* amorphous ternary oxide containing indium and zinc in a mole ratio of 1 to 2, H atom (neighbours Zn at 1.81 Å (which has 3 O), Zn at 1.83 Å (3 O), Zn at 1.86 Å (3 O); nearest O at 2.71 and 2.74 Å) at an O vacancy holding one H (charge +1; as H on metal; the missing O was bonded to 4 Zn; nearest metals Zn at 1.9 Å, Zn at 1.9 Å, Zn at 2.0 Å, Zn at 2.5 Å and Zn at 3.5 Å): r2SCAN (remark: such values missed their lab check, which had only other elements; a learned potential made the glass) C_Q(²H) -0.030 MHz, η (EFG) 0.54
* amorphous multicomponent oxide with In, Ga and Zn cations in a mole ratio of 2:3:1, H atom (neighbours Zn at 1.65 Å (which has 3 O), Zn at 1.68 Å (3 O); nearest O at 2.54 and 2.79 Å) at an O vacancy holding one H (charge +1; as H on metal; the missing O was bonded to 1 In, 1 Ga and 2 Zn; nearest metals Zn at 1.9 Å, Zn at 2.0 Å, Ga at 2.1 Å, In at 2.4 Å and In at 3.3 Å): LAK on r²SCAN geometries (remark: such values missed their lab check, which had only other elements; a learned potential made the glass; the sign means little, as η is near 1) C_Q(²H) -0.043 MHz, η (EFG) 0.92
* amorphous In-Ga-Zn oxide (In:Ga:Zn = 1:1:4), H atom (of a hydroxyl; nearest O at 0.995 and 1.67 Å; its O has Zn at 2.03 Å (which has 4 O), Zn at 2.12 Å (5 O), In at 2.14 Å (5 O)) at interstitial H (charge +1; as a hydroxyl; nearest metals Zn at 2.4 Å, Zn at 2.4 Å, Zn at 2.4 Å, Zn at 2.6 Å and In at 2.7 Å): LAK on r²SCAN geometries (remark: such values missed their lab check, which had only other elements; a learned potential made the glass; includes a lasting rearrangement of the glass) C_Q(²H) 0.199 MHz, η (EFG) 0.05
* amorphous ternary oxide containing gallium and zinc in a mole ratio of 5 to 1, H atom (neighbours Ga at 1.69 Å (which has 4 O), Zn at 1.74 Å (4 O); nearest O at 2.44 and 2.53 Å) at an O vacancy holding two H (charge 0; as two H on metals; the missing O was bonded to 3 Ga; nearest metals Ga at 1.8 Å, Ga at 2.1 Å, Ga at 2.2 Å, Ga at 3.1 Å and Zn at 3.4 Å): r2SCAN (remark: such values missed their lab check, which had only other elements; a learned potential made the glass) C_Q(²H) 0.046 MHz, η (EFG) 0.82
* amorphous In-Ga oxide (In:Ga = 2:1), H atom (neighbours In at 1.88 Å (which has 4 O), In at 2.21 Å (5 O); nearest O at 2.50 and 2.65 Å) at an O vacancy holding two H (charge 0; as two H on metals; the missing O was bonded to 4 In; nearest metals In at 2.2 Å, In at 2.2 Å, In at 2.3 Å, In at 2.4 Å and Ga at 3.7 Å): LAK on r²SCAN geometries (remark: such values missed their lab check, which had only other elements; a learned potential made the glass) C_Q(²H) 0.036 MHz, η (EFG) 0.44
* amorphous multicomponent oxide with In, Ga and Zn cations in a mole ratio of 3:2:1, H atom (neighbours In at 1.89 Å (which has 4 O), In at 2.15 Å (5 O), In at 2.32 Å (5 O), In at 2.44 Å (5 O); nearest O at 2.56 and 2.60 Å) at an O vacancy holding one H (charge +1; as H on metal; the missing O was bonded to 4 In; nearest metals In at 2.0 Å, In at 2.2 Å, In at 2.2 Å, In at 2.3 Å and Ga at 3.3 Å): HSE06 on r²SCAN geometries (remark: such values missed their lab check, which had only other elements; a learned potential made the glass) C_Q(²H) 0.038 MHz, η (EFG) 0.22
* amorphous ternary oxide containing indium and gallium in a mole ratio of 1 to 2, H atom (of a hydroxyl; nearest O at 0.976 and 2.05 Å; its O has Ga at 1.92 Å (which has 4 O), In at 2.13 Å (6 O)) at interstitial H (charge +1; as a hydroxyl; nearest metals Ga at 2.5 Å, In at 2.6 Å, Ga at 2.7 Å, Ga at 2.8 Å and In at 3.2 Å): HSE06 on r²SCAN geometries (remark: such values missed their lab check, which had only other elements; a learned potential made the glass) C_Q(²H) 0.262 MHz, η (EFG) 0.08
* amorphous-phase Ga₂O₃, H atom (neighbours Ga at 1.62 Å (which has 4 O), Ga at 1.90 Å (5 O); nearest O at 2.44 and 2.44 Å) at interstitial H (charge -1; as H on metal; nearest metals Ga at 1.6 Å, Ga at 1.9 Å, Ga at 2.9 Å, Ga at 3.0 Å and Ga at 3.4 Å): LAK on r²SCAN geometries (remark: such values missed their lab check, which had only other elements; a learned potential made the glass; usually not the lowest form at this charge; includes a lasting rearrangement of the glass) C_Q(²H) 0.086 MHz, η (EFG) 0.10
* amorphous In-Ga-Zn oxide (In:Ga:Zn = 2:1:3), H atom (of a hydroxyl; nearest O at 0.981 and 1.82 Å; its O has Zn at 2.02 Å (which has 5 O), In at 2.17 Å (6 O), Zn at 2.18 Å (5 O)) at interstitial H (charge +1; as a hydroxyl; nearest metals Zn at 2.4 Å, Ga at 2.4 Å, In at 2.4 Å, Zn at 2.6 Å and In at 2.7 Å): r2SCAN (remark: such values missed their lab check, which had only other elements; a learned potential made the glass; includes a lasting rearrangement of the glass) C_Q(²H) 0.242 MHz, η (EFG) 0.08
* amorphous ternary oxide containing gallium and zinc in a mole ratio of 1 to 1, H atom (of a hydroxyl; nearest O at 0.970 and 2.04 Å; its O has Zn at 1.96 Å (which has 5 O), Zn at 2.08 Å (4 O)) at interstitial H (charge -1; as a hydroxyl; nearest metals Ga at 2.5 Å, Zn at 2.6 Å, Zn at 2.8 Å, Zn at 2.8 Å and Ga at 3.1 Å): HSE06 on r²SCAN geometries (remark: such values missed their lab check, which had only other elements; a learned potential made the glass; metals trap two of the electrons; includes a lasting rearrangement of the glass) C_Q(²H) 0.279 MHz, η (EFG) 0.08
* amorphous ternary oxide containing indium and gallium in a mole ratio of 1 to 1, H atom (neighbours Ga at 1.71 Å (which has 4 O), Ga at 2.00 Å (4 O); nearest O at 2.36 and 2.58 Å) at interstitial H (charge -1; as H on metal; nearest metals Ga at 1.7 Å, Ga at 2.0 Å, In at 3.1 Å, In at 3.1 Å and In at 3.3 Å): HSE06 on r²SCAN geometries (remark: such values missed their lab check, which had only other elements; a learned potential made the glass; usually not the lowest form at this charge) C_Q(²H) 0.040 MHz, η (EFG) 0.59
* amorphous ternary oxide containing indium and zinc in a mole ratio of 1 to 5, H atom (of a hydroxyl; nearest O at 1.022 and 1.55 Å; its O has Zn at 1.93 Å (which has 4 O), Zn at 1.93 Å (4 O)) at interstitial H (charge -1; as a hydroxyl; nearest metals Zn at 2.4 Å, Zn at 2.6 Å, Zn at 2.7 Å, Zn at 2.9 Å and Zn at 3.0 Å): HSE06 on r²SCAN geometries (remark: such values missed their lab check, which had only other elements; a learned potential made the glass; it may ionize in a larger cell; metals trap two of the electrons, and in HSE06 such forms are almost never as stable as charge +1) C_Q(²H) 0.146 MHz, η (EFG) 0.05
* amorphous multicomponent oxide with In, Ga and Zn cations in a mole ratio of 5:1:3, H atom (neighbours Zn at 1.64 Å (which has 3 O), Zn at 1.73 Å (4 O); nearest O at 2.61 and 2.74 Å) at an O vacancy holding one H (charge -1; as H on metal; the missing O was bonded to 2 In and 2 Zn; nearest metals In at 1.6 Å, In at 2.0 Å, Zn at 2.1 Å, Zn at 3.2 Å and Zn at 3.5 Å): r2SCAN (remark: such values missed their lab check, which had only other elements; a learned potential made the glass; metals trap two of the electrons, and in HSE06 such forms are almost never as stable as charge +1) C_Q(²H) 0.065 MHz, η (EFG) 0.37
* amorphous In-Ga-Zn oxide (In:Ga:Zn = 3:1:1), H atom (neighbours Zn at 1.61 Å (which has 3 O), In at 2.03 Å (3 O); nearest O at 2.44 and 2.50 Å) at an O vacancy with one H 2.7 Å away (charge -1; as H on metal; the missing O was bonded to 2 In and 1 Ga; the metals nearest to the vacant site are In at 1.5 Å, Ga at 1.7 Å, In at 2.9 Å, Zn at 3.2 Å and In at 3.3 Å): LAK on r²SCAN geometries (remark: such values missed their lab check, which had only other elements; a learned potential made the glass; metals trap two of the electrons, and in HSE06 such forms are almost never as stable as charge +1; includes a lasting rearrangement of the glass) C_Q(²H) 0.056 MHz, η (EFG) 0.36
* non-crystalline InGaZnO₄ formed by cooling at 3 kelvin per picosecond, H atom (neighbours Zn at 1.65 Å (which has 3 O), Zn at 1.89 Å (4 O); nearest O at 2.58 and 2.71 Å) at an O vacancy holding one H (charge -1; as H on metal; the missing O was bonded to 2 Ga and 2 Zn; nearest metals Ga at 1.6 Å, Zn at 1.7 Å, Zn at 2.0 Å, Ga at 2.5 Å and Zn at 3.4 Å): HSE06 on r²SCAN geometries (remark: such values missed their lab check, which had only other elements; a learned potential made the glass; it may ionize in a larger cell; metals trap two of the electrons, and in HSE06 such forms are almost never as stable as charge +1) C_Q(²H) 0.066 MHz, η (EFG) 0.12
* amorphous In-Ga-Zn oxide (In:Ga:Zn = 10:1:1), H atom (of a hydroxyl; nearest O at 0.992 and 1.71 Å; its O has Ga at 1.94 Å (which has 5 O), In at 2.31 Å (4 O), In at 2.52 Å (6 O)) at interstitial H (charge -1; as a hydroxyl; nearest metals Ga at 2.5 Å, In at 2.7 Å, In at 2.9 Å, In at 2.9 Å and In at 2.9 Å): LAK on r²SCAN geometries (remark: such values missed their lab check, which had only other elements; a learned potential made the glass; metals trap two of the electrons, and in HSE06 such forms are almost never as stable as charge +1) C_Q(²H) 0.209 MHz, η (EFG) 0.06